Relaxed structures from a DFT study of the N vacancy at the perfect basal screw dislocation in AlN (P63mc)

They can include metastable forms and reference structures, such as a clean host or a free molecule. Learned potentials proposed many of the starting structures, and made any amorphous part.

The defect in the perfect supercell (Al288N287, charge +2, net moment 1 μB), relaxed in r2SCAN:
575
Lattice="16.144 -14.9349 0 16.144 14.9349 0 0 0 12.4276" pbc="T T T"
N 17.942 -13.058 0
Al 14.349 -12.459 0
N 14.359 -10.565 0
N 19.732 -10.571 0
Al 12.562 -9.972 0
Al 17.939 -9.956 0
N 12.566 -8.074 0
N 17.941 -8.068 0
N 23.312 -8.069 0
Al 8.985 -7.49 0
Al 14.357 -7.477 0
Al 19.732 -7.466 0
N 8.981 -5.587 0
N 14.358 -5.58 0
N 19.732 -5.574 0
N 25.107 -5.58 0
Al 7.196 -5.011 0
Al 12.566 -4.993 0
Al 17.94 -4.981 0
Al 23.315 -4.984 0
Al 3.587 -3.074 0
N 7.177 -3.104 0
N 12.56 -3.094 0
N 17.939 -3.084 0
N 23.316 -3.087 0
N 28.696 -3.097 0
Al 8.983 -2.515 0
Al 14.355 -2.5 0
Al 19.732 -2.492 0
Al 25.108 -2.5 0
N 8.965 -0.613 0
N 14.351 -0.6 0
N 19.732 -0.592 0
N 25.113 -0.6 0
N 30.499 -0.611 0
Al 1.604 0.044 0
Al 7.191 -0.012 0
Al 12.56 -0.016 0
Al 17.939 -0.005 0
Al 23.319 -0.007 0
Al 28.693 -0.018 0
N 7.17 1.877 0
N 12.551 1.884 0
N 17.938 1.898 0
N 23.321 1.895 0
N 28.708 1.88 0
Al 3.587 2.483 0
Al 8.976 2.476 0
Al 14.347 2.474 0
Al 19.731 2.484 0
Al 25.117 2.474 0
N 8.96 4.371 0
N 14.342 4.375 0
N 19.731 4.393 0
N 25.12 4.375 0
Al 7.175 4.975 0
Al 12.548 4.961 0
Al 17.937 4.972 0
Al 23.328 4.959 0
N 12.546 6.862 0
N 17.941 6.894 0
N 23.33 6.862 0
Al 14.338 7.445 0
Al 8.963 7.457 0
Al 19.731 7.469 0
N 14.342 9.349 0
N 19.731 9.464 0
Al 12.543 9.937 0
Al 17.861 9.875 0
N 17.909 11.812 0
Al 14.339 12.419 0
N 6.278 -0.623 1.548
N 20.628 6.894 1.548
N 15.256 -13.061 1.553
Al 17.032 -12.442 1.573
N 11.669 -10.563 1.553
N 17.047 -10.561 1.552
Al 15.248 -9.964 1.553
Al 20.628 -9.956 1.554
N 9.876 -8.074 1.554
N 15.254 -8.07 1.553
N 20.625 -8.068 1.552
Al 11.671 -7.485 1.554
Al 17.044 -7.471 1.554
Al 22.419 -7.471 1.554
N 6.301 -5.595 1.558
N 11.669 -5.585 1.554
N 17.046 -5.576 1.553
N 22.419 -5.576 1.553
Al 9.88 -5.001 1.555
Al 15.253 -4.986 1.554
Al 20.628 -4.98 1.554
Al 26.002 -4.991 1.554
N 4.5 -3.124 1.578
N 9.87 -3.099 1.553
N 15.25 -3.088 1.553
N 20.628 -3.083 1.553
N 26.006 -3.092 1.553
Al 6.298 -2.53 1.554
Al 11.668 -2.507 1.554
Al 17.043 -2.494 1.554
Al 22.42 -2.494 1.553
Al 27.796 -2.507 1.554
N 0.901 -0.623 1.557
N 11.66 -0.607 1.553
N 17.042 -0.595 1.553
N 22.422 -0.595 1.553
N 27.806 -0.607 1.554
Al 9.874 -0.019 1.553
Al 15.249 -0.01 1.554
Al 20.629 -0.005 1.553
Al 26.008 -0.014 1.554
Al 31.36 -0.02 1.565
N 4.482 1.877 1.551
N 9.86 1.879 1.553
N 15.245 1.891 1.553
N 20.629 1.898 1.552
N 26.015 1.885 1.553
Al 6.299 2.493 1.552
Al 11.659 2.473 1.554
Al 17.039 2.481 1.552
Al 22.423 2.481 1.554
Al 27.806 2.473 1.554
N 6.272 4.374 1.553
N 11.651 4.372 1.554
N 17.038 4.387 1.551
N 22.422 4.387 1.554
Al 9.86 4.965 1.554
Al 15.237 4.958 1.554
Al 20.63 4.972 1.552
Al 26.018 4.96 1.554
N 9.856 6.862 1.554
N 15.236 6.861 1.554
Al 17.025 7.434 1.565
Al 22.442 7.434 1.556
Al 11.65 7.45 1.554
N 17.022 9.34 1.568
N 11.652 9.35 1.554
Al 15.223 9.93 1.56
Al 20.667 9.874 1.615
N 15.243 11.835 1.555
Al 17.028 12.405 1.566
Al 4.577 0.042 1.712
N 17.94 -13.058 3.106
Al 14.349 -12.46 3.111
N 14.359 -10.565 3.106
N 19.732 -10.561 3.105
Al 12.562 -9.972 3.107
Al 17.938 -9.958 3.11
N 12.566 -8.074 3.107
N 17.94 -8.068 3.107
N 23.312 -8.071 3.107
Al 8.982 -7.49 3.109
Al 14.357 -7.478 3.108
Al 19.732 -7.47 3.108
N 8.981 -5.587 3.109
N 14.358 -5.581 3.107
N 19.733 -5.575 3.107
N 25.107 -5.581 3.107
Al 7.197 -5.006 3.117
Al 12.566 -4.994 3.108
Al 17.94 -4.982 3.107
Al 23.315 -4.985 3.107
N 7.18 -3.1 3.107
N 12.56 -3.094 3.107
N 17.939 -3.085 3.107
N 23.316 -3.087 3.107
N 28.695 -3.098 3.107
Al 3.58 -2.531 3.119
Al 8.982 -2.516 3.109
Al 14.355 -2.501 3.107
Al 19.732 -2.493 3.107
Al 25.108 -2.501 3.107
N 3.582 -0.624 3.104
N 8.972 -0.614 3.106
N 14.351 -0.601 3.106
N 19.732 -0.593 3.106
N 25.113 -0.601 3.107
N 30.493 -0.614 3.111
Al 1.785 -0.013 3.118
Al 7.201 -0.021 3.125
Al 12.559 -0.016 3.107
Al 17.939 -0.006 3.106
Al 23.319 -0.009 3.106
Al 28.692 -0.018 3.11
N 7.168 1.873 3.103
N 12.551 1.883 3.107
N 17.937 1.897 3.106
N 23.322 1.892 3.106
N 28.706 1.88 3.107
Al 3.575 2.493 3.124
Al 8.972 2.474 3.108
Al 14.347 2.474 3.108
Al 19.732 2.481 3.106
Al 25.117 2.474 3.107
N 8.96 4.369 3.106
N 14.343 4.374 3.107
N 19.733 4.388 3.104
N 25.12 4.374 3.107
Al 7.173 4.971 3.11
Al 12.548 4.96 3.108
Al 17.933 4.958 3.11
Al 23.327 4.958 3.11
N 12.546 6.86 3.107
N 17.933 6.862 3.111
N 23.328 6.861 3.11
Al 14.337 7.445 3.11
Al 19.726 7.433 3.12
Al 8.963 7.456 3.107
N 14.338 9.347 3.111
N 19.724 9.339 3.124
Al 12.542 9.936 3.109
Al 17.927 9.922 3.117
N 17.938 11.83 3.105
Al 14.339 12.419 3.112
N 15.252 -13.058 4.66
Al 17.036 -12.459 4.666
N 11.668 -10.564 4.66
N 17.047 -10.565 4.659
Al 15.25 -9.968 4.661
Al 20.63 -9.962 4.663
N 9.876 -8.074 4.661
N 15.254 -8.072 4.66
N 20.626 -8.07 4.66
Al 11.67 -7.485 4.661
Al 17.044 -7.473 4.661
Al 22.419 -7.474 4.661
N 6.282 -5.586 4.661
N 11.669 -5.585 4.661
N 17.046 -5.578 4.66
N 22.419 -5.578 4.66
Al 9.88 -5 4.663
Al 15.253 -4.987 4.66
Al 20.627 -4.982 4.661
Al 26.001 -4.992 4.661
N 4.485 -3.102 4.66
N 9.871 -3.099 4.661
N 15.25 -3.089 4.66
N 20.627 -3.084 4.66
N 26.005 -3.093 4.66
Al 6.285 -2.519 4.663
Al 11.668 -2.507 4.661
Al 17.043 -2.496 4.66
Al 22.42 -2.496 4.66
Al 27.796 -2.507 4.662
N 0.898 -0.616 4.657
N 6.274 -0.614 4.658
N 11.66 -0.607 4.66
N 17.042 -0.596 4.66
N 22.422 -0.596 4.66
N 27.804 -0.607 4.661
Al 4.489 -0.022 4.684
Al 9.873 -0.02 4.663
Al 15.248 -0.012 4.66
Al 20.629 -0.007 4.66
Al 26.008 -0.015 4.661
Al 31.385 -0.02 4.664
N 4.481 1.871 4.657
N 9.859 1.878 4.66
N 15.244 1.888 4.66
N 20.629 1.895 4.659
N 26.015 1.885 4.66
Al 6.279 2.475 4.662
Al 11.657 2.472 4.661
Al 17.038 2.475 4.661
Al 22.425 2.475 4.661
Al 27.806 2.472 4.661
N 6.274 4.368 4.659
N 11.651 4.371 4.66
N 17.036 4.377 4.661
N 22.426 4.377 4.661
Al 9.86 4.963 4.661
Al 15.24 4.959 4.661
Al 20.633 4.957 4.663
Al 26.018 4.96 4.661
N 9.856 6.861 4.66
N 15.239 6.861 4.661
N 20.634 6.861 4.663
Al 11.649 7.45 4.661
Al 17.031 7.442 4.665
Al 22.43 7.443 4.663
N 11.65 9.349 4.661
N 17.033 9.346 4.663
Al 15.235 9.931 4.663
Al 20.633 9.926 4.673
N 15.244 11.834 4.66
Al 17.032 12.416 4.665
N 17.94 -13.06 6.214
Al 14.35 -12.462 6.214
N 14.359 -10.565 6.214
N 19.733 -10.566 6.214
Al 12.563 -9.973 6.214
Al 17.939 -9.965 6.214
N 12.566 -8.074 6.214
N 17.94 -8.071 6.214
N 23.312 -8.073 6.214
Al 8.98 -7.489 6.214
Al 14.357 -7.48 6.214
Al 19.731 -7.472 6.214
N 8.976 -5.586 6.214
N 14.358 -5.582 6.214
N 19.733 -5.576 6.214
N 25.106 -5.582 6.214
Al 7.186 -5.004 6.214
Al 12.567 -4.994 6.214
Al 17.94 -4.983 6.214
Al 23.314 -4.986 6.214
N 7.178 -3.1 6.214
N 12.561 -3.095 6.214
N 17.939 -3.085 6.214
N 23.316 -3.088 6.214
N 28.696 -3.098 6.214
Al 3.583 -2.524 6.214
Al 8.978 -2.513 6.214
Al 14.355 -2.501 6.214
Al 19.732 -2.494 6.214
Al 25.108 -2.501 6.214
N 3.58 -0.62 6.214
N 8.967 -0.612 6.214
N 14.351 -0.602 6.214
N 19.732 -0.594 6.214
N 25.113 -0.602 6.214
N 30.495 -0.612 6.214
Al 1.785 -0.021 6.214
Al 7.182 -0.022 6.214
Al 12.56 -0.016 6.214
Al 17.938 -0.009 6.214
Al 23.319 -0.011 6.214
Al 28.697 -0.018 6.214
N 7.169 1.875 6.214
N 12.551 1.883 6.214
N 17.936 1.892 6.214
N 23.322 1.889 6.214
N 28.706 1.88 6.214
Al 3.584 2.477 6.214
Al 8.968 2.472 6.214
Al 14.347 2.473 6.214
Al 19.731 2.476 6.214
Al 25.116 2.473 6.214
N 8.961 4.369 6.214
N 14.342 4.374 6.214
N 19.73 4.378 6.214
N 25.12 4.374 6.214
Al 7.172 4.966 6.214
Al 12.549 4.96 6.214
Al 17.935 4.958 6.214
Al 23.327 4.959 6.214
N 12.547 6.86 6.214
N 17.936 6.862 6.214
N 23.327 6.863 6.214
Al 14.339 7.445 6.214
Al 19.73 7.44 6.214
Al 8.962 7.455 6.214
N 14.341 9.347 6.214
N 19.728 9.346 6.214
Al 12.545 9.936 6.214
Al 17.931 9.927 6.214
N 17.936 11.832 6.214
Al 14.341 12.422 6.214
Al 4.489 -0.022 7.744
N 15.252 -13.058 7.768
Al 17.036 -12.459 7.762
N 11.668 -10.564 7.768
N 17.047 -10.565 7.768
Al 15.25 -9.968 7.767
Al 20.63 -9.962 7.765
N 9.876 -8.074 7.766
N 15.254 -8.072 7.768
N 20.626 -8.07 7.768
Al 11.67 -7.485 7.767
Al 17.044 -7.473 7.766
Al 22.419 -7.474 7.767
N 6.282 -5.586 7.767
N 11.669 -5.585 7.767
N 17.046 -5.578 7.767
N 22.419 -5.578 7.767
Al 9.88 -5 7.765
Al 15.253 -4.987 7.767
Al 20.627 -4.982 7.767
Al 26.001 -4.992 7.767
N 4.485 -3.102 7.767
N 9.871 -3.099 7.766
N 15.25 -3.089 7.768
N 20.627 -3.084 7.768
N 26.005 -3.093 7.767
Al 6.285 -2.519 7.765
Al 11.668 -2.507 7.767
Al 17.043 -2.496 7.768
Al 22.42 -2.496 7.768
Al 27.796 -2.507 7.766
N 0.898 -0.616 7.77
N 6.274 -0.614 7.77
N 11.66 -0.607 7.767
N 17.042 -0.596 7.768
N 22.422 -0.596 7.768
N 27.804 -0.607 7.766
Al 9.873 -0.02 7.765
Al 15.248 -0.012 7.767
Al 20.629 -0.007 7.768
Al 26.008 -0.015 7.767
Al 31.385 -0.02 7.763
N 4.481 1.871 7.771
N 9.859 1.878 7.768
N 15.244 1.888 7.767
N 20.629 1.895 7.769
N 26.015 1.885 7.768
Al 6.279 2.475 7.766
Al 11.657 2.472 7.767
Al 17.038 2.475 7.767
Al 22.425 2.475 7.767
Al 27.806 2.472 7.767
N 6.274 4.368 7.768
N 11.651 4.371 7.767
N 17.036 4.377 7.767
N 22.426 4.377 7.766
Al 9.86 4.963 7.767
Al 15.24 4.959 7.767
Al 20.633 4.957 7.765
Al 26.018 4.96 7.767
N 9.856 6.861 7.767
N 15.239 6.861 7.767
N 20.634 6.861 7.765
Al 11.649 7.45 7.767
Al 17.031 7.442 7.763
Al 22.43 7.443 7.765
N 11.65 9.349 7.766
N 17.033 9.346 7.765
Al 15.235 9.931 7.764
Al 20.633 9.926 7.755
N 15.244 11.834 7.767
Al 17.032 12.416 7.763
N 17.94 -13.058 9.322
Al 14.349 -12.46 9.317
N 14.359 -10.565 9.322
N 19.732 -10.561 9.323
Al 12.562 -9.972 9.32
Al 17.938 -9.958 9.318
N 12.566 -8.074 9.321
N 17.94 -8.068 9.321
N 23.312 -8.071 9.321
Al 8.982 -7.49 9.319
Al 14.357 -7.478 9.32
Al 19.732 -7.47 9.32
N 8.981 -5.587 9.319
N 14.358 -5.581 9.321
N 19.733 -5.575 9.321
N 25.107 -5.581 9.321
Al 7.197 -5.006 9.311
Al 12.566 -4.994 9.32
Al 17.94 -4.982 9.321
Al 23.315 -4.985 9.32
N 7.18 -3.1 9.32
N 12.56 -3.094 9.321
N 17.939 -3.085 9.321
N 23.316 -3.087 9.321
N 28.695 -3.098 9.32
Al 3.58 -2.531 9.309
Al 8.982 -2.516 9.319
Al 14.355 -2.501 9.321
Al 19.732 -2.493 9.321
Al 25.108 -2.501 9.32
N 3.582 -0.624 9.324
N 8.972 -0.614 9.322
N 14.351 -0.601 9.321
N 19.732 -0.593 9.322
N 25.113 -0.601 9.321
N 30.493 -0.614 9.316
Al 1.785 -0.013 9.31
Al 7.201 -0.021 9.303
Al 12.559 -0.016 9.321
Al 17.939 -0.006 9.321
Al 23.319 -0.009 9.321
Al 28.692 -0.018 9.318
N 7.168 1.873 9.324
N 12.551 1.883 9.321
N 17.937 1.897 9.322
N 23.322 1.892 9.322
N 28.706 1.88 9.321
Al 3.575 2.493 9.304
Al 8.972 2.474 9.32
Al 14.347 2.474 9.32
Al 19.732 2.481 9.322
Al 25.117 2.474 9.321
N 8.96 4.369 9.321
N 14.343 4.374 9.32
N 19.733 4.388 9.323
N 25.12 4.374 9.321
Al 7.173 4.971 9.318
Al 12.548 4.96 9.32
Al 17.933 4.958 9.318
Al 23.327 4.958 9.318
N 12.546 6.86 9.32
N 17.933 6.862 9.317
N 23.328 6.861 9.317
Al 14.337 7.444 9.318
Al 19.726 7.433 9.308
Al 8.963 7.456 9.32
N 14.338 9.347 9.317
N 19.724 9.339 9.304
Al 12.542 9.936 9.319
Al 17.927 9.922 9.31
N 17.938 11.83 9.322
Al 14.339 12.419 9.316
Al 4.577 0.042 10.716
Al 20.667 9.874 10.812
N 15.256 -13.061 10.875
Al 17.032 -12.442 10.855
N 11.669 -10.563 10.874
N 17.047 -10.561 10.876
Al 15.248 -9.964 10.874
Al 20.628 -9.956 10.874
N 9.876 -8.074 10.873
N 15.254 -8.071 10.875
N 20.625 -8.068 10.875
Al 11.671 -7.485 10.874
Al 17.044 -7.471 10.874
Al 22.419 -7.471 10.874
N 6.301 -5.595 10.87
N 11.669 -5.585 10.874
N 17.046 -5.576 10.874
N 22.419 -5.576 10.874
Al 9.88 -5.001 10.873
Al 15.253 -4.986 10.874
Al 20.628 -4.98 10.874
Al 26.002 -4.991 10.874
N 4.5 -3.124 10.85
N 9.87 -3.099 10.874
N 15.25 -3.088 10.874
N 20.628 -3.083 10.874
N 26.006 -3.092 10.874
Al 6.298 -2.53 10.873
Al 11.668 -2.507 10.874
Al 17.043 -2.494 10.874
Al 22.42 -2.494 10.874
Al 27.796 -2.507 10.873
N 0.901 -0.623 10.871
N 6.279 -0.623 10.88
N 11.66 -0.607 10.875
N 17.042 -0.595 10.874
N 22.422 -0.595 10.875
N 27.806 -0.607 10.874
Al 9.874 -0.019 10.875
Al 15.249 -0.01 10.874
Al 20.629 -0.005 10.875
Al 26.008 -0.014 10.874
Al 31.36 -0.02 10.863
N 4.482 1.877 10.876
N 9.86 1.879 10.874
N 15.245 1.891 10.874
N 20.629 1.898 10.875
N 26.015 1.885 10.874
Al 6.299 2.493 10.876
Al 11.659 2.473 10.874
Al 17.039 2.481 10.875
Al 22.423 2.481 10.874
Al 27.806 2.473 10.874
N 6.272 4.374 10.875
N 11.651 4.372 10.874
N 17.038 4.387 10.877
N 22.422 4.387 10.874
Al 9.86 4.965 10.874
Al 15.237 4.958 10.874
Al 20.63 4.972 10.876
Al 26.018 4.96 10.874
N 9.856 6.862 10.874
N 15.236 6.861 10.874
N 20.628 6.894 10.879
Al 17.025 7.434 10.863
Al 22.442 7.434 10.872
Al 11.65 7.45 10.874
N 17.022 9.34 10.86
N 11.652 9.351 10.874
Al 15.223 9.93 10.867
N 15.243 11.835 10.873
Al 17.028 12.405 10.861
